First-principles data

| crystal | space group | case | theory | remark | result |
|---|---|---|---|---|---|
| In3Al2As2Sb3 | Cm, #8 | cadmium-on-aluminum substitution (site 2 of 2), 1 out of 6 | LDA | - | calculated energy of the lowest unoccupied state relative to the highest occupied state 0.000 eV |
| Sc4CdZnO8 | F-43m | neutral Cd-on-Sc antisite, 28-atom cell, from the pure elements | MACE-MPA-0 (machine-learned potential) | - | E_form 7.19 eV |
| Rh2Al3In3 | Pmc21 | - | r²SCAN | - | volume 18.3 Å3/atom |
| Ti3NbMoAl3 intermetallic | P4mm, #99 | gallium-on-aluminum substitution (next to 4 Al, 4 Nb and 4 Ti), 1 out of 12 | optB88-vdW | doubtful: it includes the strain energy of another functional's geometry | ΔE_sub -0.09 eV |
| UPdSn intermetallic | P63/mmc, #194 | (10-10) surface, 4.3 Å thick layer | PBEsol+D3(BJ) | - | density of states N(E) averaged over approximately E_F ± 0.2 eV 1.979 states/eV per atom; spin polarization P close to the Fermi level 48.20 %; maximum spin magnetic moment on a single atom 2.276 Bohr magnetons |
| RbNiBr3 | P63/mmc | (10-10) surface, 12.5 Å film | GGA-PBEsol | not the ground state | magnetic moment 0.40 μ_B/atom |
| Au2Cu3InSn6 | R-3 | (11-20) surface, 3.7 Å film | HSE12s | doubtful | vacuum work function 4.42 eV |
| VNbW2O10 (vanadium niobium tungsten oxide) | P4mm, #99 | neutral antisite vanadium on the tungsten sublattice, 28-atom cell, μ_i = μ_i(pure element) | TM | doubtful: it includes the strain energy of another functional's geometry | E_form -1.84 eV |
| TbNi2B2C | I4/mmm, #139 | (100) surface, 7.0 Å thick layer | HSE12 | - | vacuum work function 3.91 eV |
| MoSi2C3 | P63mc, #186 | neutral copper interstitial, 48-atom cell, μ_i = μ_i(pure element) | optB88-vdW | doubtful: it includes the strain energy of another functional's geometry | E_form 3.94 eV |
| PdPtSb2 (palladium platinum antimonide) | P-3m1, #164 | (10-10) surface, 14.3 Å thick layer | HSE06 | doubtful: it includes the strain energy of another functional's geometry | surface energy γ 0.66 J m⁻² |
| Ti2WCu4Al intermetallic | P21/m, #11 | (010) surface, 8.4 Å thick layer | HISS | - | calculated band gap E_g 0.00 eV |